Computed values

Fm-3m HoTe(100) on R-3m Ge4As2Te7(0001) | r²SCAN+rVV10 | d_min (film–substrate) 2.96 Å | interface dipole -0.77 eV
C2/m Ni3Sn4(100) on Cmcm Ta3N5(001) | r²SCAN+rVV10 | d_min (film–substrate) 1.97 Å | interface dipole 0.68 eV
P63/mmc Nb2AlC(0001) on Pnma BiF3(010) | r²SCAN+rVV10 | d_min (film–substrate) 2.05 Å | interface dipole 0.29 eV
P63mc MoN(10-11) on Pnma BaCu2S2(100) | r²SCAN+rVV10 | d_min (film–substrate) 1.95 Å | interface dipole -0.68 eV
PtIn2 (110)/ScPdSb (110) | r²SCAN+rVV10 | d_min (film–substrate) 2.73 Å | interface dipole 0.46 eV
MgPd (110)/tetragonal ZrO2 (100) | r²SCAN+rVV10 | d_min (film–substrate) 2.00 Å | interface dipole 1.25 eV
ZrN (100)/Bi12GeO20 (100) | r²SCAN+rVV10 | d_min (film–substrate) 1.96 Å
hexagonal GaN (10-10)/SiO2 (001) (P41212) | r²SCAN+rVV10 | d_min (film–substrate) 1.75 Å | interface dipole -3.53 eV
V2AlC (0001)/Bi2Ti4O11 (201) | r²SCAN+rVV10 | d_min (film–substrate) 1.93 Å | interface dipole 0.03 eV
P63/mmc PtSn(10-10) on P-3m1 La2O3(0001) | r²SCAN+rVV10 | d_min (film–substrate) 2.08 Å | interface dipole 1.05 eV
HfSi (001)/hexagonal CdS (11-20) | r²SCAN+rVV10 | d_min (film–substrate) 2.38 Å | interface dipole -0.89 eV
Tc (0001)/InSe (0001) (P-6m2) | r²SCAN+rVV10 | d_min (film–substrate) 2.58 Å | interface dipole 0.35 eV
Cmcm TiSi2(021) on I4/mmm Dy2O2Te(103) | r²SCAN+rVV10 | d_min (film–substrate) 1.77 Å | interface dipole 1.51 eV
TaB2 (0001)/CuBr (110) | r²SCAN+rVV10 | d_min (film–substrate) 2.53 Å | interface dipole -0.01 eV
P6/mmm YSi2(11-20) on Fm-3m K2O(111) | r²SCAN+rVV10 | d_min (film–substrate) 3.45 Å | interface dipole 1.72 eV
Ti5Si4 (001)/AgCd2GaS4 (100) | r²SCAN+rVV10 | d_min (film–substrate) 2.40 Å | interface dipole -0.68 eV